First-principles data

Q: What does HSE06 give for intermetallic Nb8Ni3Ru in C2/m (remark: doubtful: the cell and its end members may not have kept one structure)?
A: The alloy formation enthalpy from the I4/mmm parent compounds Nb2Ru and Nb2Ni is 55.80 meV atom⁻¹.